Calculated properties

formula & system & functional & remark & result \\
\hline
AlH3(N(CH3)3) adsorbed on Al-terminated RuAl(100) precovered with 2.5 Me-amd per nm² & 1.61 nm² cell, Me-amd: N,N'-dimethylacetamidinate & rev-vdW-DF2 & - & adsorbate net charge from Bader charge analysis -0.70 e; adsorption-induced work function change -0.24 eV; ω$_{max}$ of the adsorbate (harmonic) 3061 1/cm \\
Si$_2$H$_6$ on Si-terminated NiSi$_2$(111) with a preadsorbed PF$_3$ density of 1.7 × 10¹⁴ cm⁻² & slab cell with a surface area of 1.15 nm² & rev-vdW-DF2 & - & adsorbate net charge from Bader charge analysis -0.04 e; adsorption-induced work function change 0.05 eV; ω$_{max}$ of the adsorbate (harmonic) 2153 1/cm \\
SiH$_2$CH$_3$ on the Si-terminated TiSi$_2$(111) slab (Strukturbericht C54, initial Ti adatom density 17.6 per nm²) & slab cell with a surface area of 1.36 nm² & rev-vdW-DF2 & the program warned about an electronic state; an adsorbed state may be short-lived & adsorbate net charge from Bader charge analysis -1.23 e; adsorption-induced work function change -0.06 eV; ω$_{max}$ of the adsorbate (harmonic) 3006 1/cm \\
Cu(P(CH3)3)(acac) adsorbed on Al-terminated θ-CuAl2(001) precovered with 5.5 CH3 per nm² & 1.83 nm² cell, acac: acetylacetonate & rev-vdW-DF2 & the surface itself rearranges; the layer rearranges into a higher form than its reference, and a lower one may exist; it may split as it lands & adsorbate net charge from Bader charge analysis -2.59 e; adsorption-induced work function change -0.85 eV; ω$_{max}$ of the adsorbate (harmonic) 3076 1/cm \\
C2H5 adsorbed on Rh(111) precovered with 5.0 I per nm² & 1.01 nm² cell & rev-vdW-DF2 & - & adsorbate net charge from Bader charge analysis -0.15 e; adsorption-induced work function change -0.04 eV; ω$_{max}$ of the adsorbate (harmonic) 3029 1/cm \\
ZrCl4 adsorbed on fluorinated hexagonal La2O3(0001), with 15.0 F per nm² & coverage 0.83 per nm², intact & r2SCAN+rVV10 & one of several forms of this termination; the surface is metastable, as it has a lower form; a bond of the surface opens & Q$_{Bader}$(adsorbate), net -0.03 e; change in vacuum level on adsorption 0.74 eV \\
CoCl adsorbed on the CH$_3$-precovered (6.6 nm⁻²), Al/Co-terminated CoAl(110) surface & slab cell with a surface area of 0.91 nm² & rev-vdW-DF2 & - & adsorbate net charge from Bader charge analysis -0.93 e; adsorption-induced work function change 0.10 eV; ω$_{max}$ of the adsorbate (harmonic) 352 1/cm \\
Mo(CH$_2$CHCH$_2$)$_3$* on O-precovered Mo(110), 9.1 O nm⁻² & slab cell with a surface area of 1.75 nm² & rev-vdW-DF2 & - & adsorbate net charge from Bader charge analysis -0.97 e; adsorption-induced work function change -0.77 eV; ω$_{max}$ of the adsorbate (harmonic) 3059 1/cm \\
SiHCl$_3$* on Ni/Si-terminated NiSi(111) with 1.9 EtCp/nm² & slab cell with a surface area of 1.54 nm² & rev-vdW-DF2 & - & adsorbate net charge from Bader charge analysis -0.06 e; adsorption-induced work function change 0.19 eV; ω$_{max}$ of the adsorbate (harmonic) 2152 1/cm \\
AsH3 adsorbed on bare Cu(100) & coverage 0.99 per nm², intact & r2SCAN+rVV10 & - & Q$_{Bader}$(adsorbate), net 0.11 e; work function change upon adsorption -0.62 eV \\
Al(CH$_3$)$_2$ adsorbed on the mixed aluminum/rhodium-terminated (110) face of RhAl already carrying 15.8 aluminum adatoms per square nanometer & slab cell with a surface area of 1.01 nm² & rev-vdW-DF2 & - & adsorbate net charge from Bader charge analysis -0.28 e; adsorption-induced work function change -0.37 eV; ω$_{max}$ of the adsorbate (harmonic) 3010 1/cm \\
NiCl$_2$ adsorbed on Ni-terminated δ-Ni$_2$Si(100) (axes b < a < c) precovered with 5.7 I per nm² & slab cell with a surface area of 1.05 nm² & rev-vdW-DF2 & it may split as it lands & adsorbate net charge from Bader charge analysis -0.77 e; adsorption-induced work function change -0.02 eV; ω$_{max}$ of the adsorbate (harmonic) 256 1/cm \\
I* on Ru(0001) with 9.8 pre-adsorbed CO* per nm² & slab cell with a surface area of 1.02 nm² & rev-vdW-DF2 & - & adsorbate net charge from Bader charge analysis 0.04 e; adsorption-induced work function change -0.38 eV; ω$_{max}$ of the adsorbate (harmonic) 138 1/cm \\
atomic N adsorbed on Ir(211) precovered with 3.7 CHC per nm² & 1.09 nm² cell & rev-vdW-DF2 & the search may have missed a lower arrangement of the layer & adsorbate net charge from Bader charge analysis -0.77 e; adsorption-induced work function change 0.00 eV; ω$_{max}$ of the adsorbate (harmonic) 559 1/cm \\
SiH$_2$Cl$_2$ adsorbed on a CoSi$_2$(111) slab, Si-terminated and precovered with 4.0 Cp per nm² & slab cell with a surface area of 1.49 nm² & rev-vdW-DF2 & the layer has a lower arrangement that the search missed & adsorbate net charge from Bader charge analysis 0.01 e; adsorption-induced work function change -0.21 eV; ω$_{max}$ of the adsorbate (harmonic) 2233 1/cm \\
octafluorocyclobutane adsorbed on a free monolayer of WS2 & coverage 0.72 per nm², intact & r2SCAN+rVV10 & - & Q$_{Bader}$(adsorbate), net -0.04 e; change in vacuum level on adsorption -0.03 eV \\
SiH$_4$/Mo$_3$Si(110) (Si-terminated, Si precoverage 17.7 nm⁻²) & slab cell with a surface area of 1.35 nm² & rev-vdW-DF2 & the search may have missed a lower arrangement of the layer & adsorbate net charge from Bader charge analysis -0.03 e; adsorption-induced work function change -0.04 eV; ω$_{max}$ of the adsorbate (harmonic) 2169 1/cm \\
WF6 adsorbed on Si-terminated tetragonal WSi2(112) precovered with 4.8 I per nm² & 1.24 nm² cell & rev-vdW-DF2 & - & adsorbate net charge from Bader charge analysis -0.16 e; adsorption-induced work function change 0.34 eV; ω$_{max}$ of the adsorbate (harmonic) 694 1/cm \\
TaCp adsorbed on Si-terminated TaSi2(10-12) precovered with 11.8 Si per nm² & slab cell with a surface area of 1.53 nm² & rev-vdW-DF2 & - & adsorbate net charge from Bader charge analysis 0.84 e; adsorption-induced work function change -0.42 eV; ω$_{max}$ of the adsorbate (harmonic) 3152 1/cm \\
SiH2CH3 adsorbed on Ru/Si-terminated CsCl-type RuSi(110) precovered with 7.2 Cl per nm² & 0.97 nm² cell & rev-vdW-DF2 & the surface itself rearranges & adsorbate net charge from Bader charge analysis 0.38 e; adsorption-induced work function change -0.40 eV; ω$_{max}$ of the adsorbate (harmonic) 3052 1/cm \\
CH$_3$CCH$_2$ adsorbed on Al/Cu-terminated η2-CuAl (001) (b < c < a axis convention) & - & rev-vdW-DF2 & - & adsorbate net charge from Bader charge analysis -0.91 e; ΔΦ upon adsorption (1 adsorbate per 1.23 nm²) -0.26 eV; ω$_{max}$ of the adsorbate (harmonic) 3027 1/cm \\
OH adsorbed on a silicon-terminated NbSi$_2$(10$\bar{1}$2) slab precovered with 13.7 oxygen atoms per nm² & slab cell with a surface area of 1.53 nm² & rev-vdW-DF2 & the surface itself rearranges; the layer has a lower arrangement that the search missed; may include a further rebuilding of the surface & adsorbate net charge from Bader charge analysis -0.78 e; adsorption-induced work function change -0.25 eV; ω$_{max}$ of the adsorbate (harmonic) 3746 1/cm \\